{"compound": "Ca2RhPt3Si4", "space_group": "P-4m2", "method": "r2SCAN meta-GGA", "ρλ along the worst axis [×10⁻¹⁶ Ω m²]": 98.6}
{"compound": "ordered W0.5Mo0.5Ni7", "space_group": "P4/mmm", "method": "r2SCAN meta-GGA", "ρλ along the worst axis [×10⁻¹⁶ Ω m²]": 26.3, "spin polarization of the current [%]": 2}
{"compound": "Zr2NiBi", "space_group": "P21/m", "method": "r2SCAN meta-GGA", "ρλ along the worst axis [×10⁻¹⁶ Ω m²]": 50.3}
{"compound": "NbV5Cr6", "space_group": "Immm", "method": "r2SCAN meta-GGA", "ρλ along the worst axis [×10⁻¹⁶ Ω m²]": 9.69, "spin polarization of the current [%]": -19}
{"compound": "BaIrAgGa2", "space_group": "P4/mmm", "method": "r2SCAN meta-GGA", "ρλ along the worst axis [×10⁻¹⁶ Ω m²]": 51.6}
{"compound": "Hf2Zn3Al", "space_group": "Pmm2", "method": "r2SCAN meta-GGA", "ρλ along the worst axis [×10⁻¹⁶ Ω m²]": 21.5}
{"compound": "Ni2PdTe3", "space_group": "P21/m", "method": "r2SCAN+rVV10", "ρλ along the worst axis [×10⁻¹⁶ Ω m²]": 28.0}
{"compound": "MnRh4Zn3", "space_group": "Pmmm", "method": "r2SCAN meta-GGA", "ρλ along the worst axis [×10⁻¹⁶ Ω m²]": 16.3, "spin polarization of the current [%]": -18}